First-principles data

Within MACE-MPA-0+D3(BJ) (machine-learned potential), Ca₂SCl₂ [R-3m, #166] is found to have an elastic constant C44 of 6.63 GPa and a Poisson's ratio (Hill average) of 0.286.
MgBaS₂(100) [Pnma, #62] (14.3 Å film) was studied in PBEsol+D3(BJ), where its electron affinity equals 3.9 eV.
Within r2SCAN, HgZn₃S₃Se [Amm2, #38] is found to have a hole mass (harmonic mean over directions) of 0.319 m_e.
AlPt₂Mn(110) [P4/mmm, #123] (4.0 Å film) was studied in PBEsol (remark: not the ground state), where its density of states within about 0.2 eV of the Fermi level equals 0.503 states/eV per atom and its largest spin moment on one atom equals 4.107 μB.
Si substituting for Sn in L12 Pt3Sn [Pm-3m] (25% Si) was studied in r2SCAN, where its mean distance from the doped site to its 12 nearest neighbours equals 2.828 Å and its change in volume per atom equals -1.563 %.
Within r2SCAN+D3(BJ)-ATM, the (100) surface of RbNbAsO5Cl [P4/nmm] (13.4 Å film) is found to have an electron affinity of 4.2 eV.
Within HSE06, BeK₂Rb₂As₂(11-20) [R-3m, #166] (11.4 Å film) is found to have a surface energy of 0.3 J/m2.
Neutral Zn on the Ga site in Ga₃ZnZr₂ [R-3m, #166] (24-atom cell, from the pure elements) was studied in HSE06 (remark: doubtful: it includes the strain energy of another functional's geometry), where its defect formation energy equals 0.3 eV.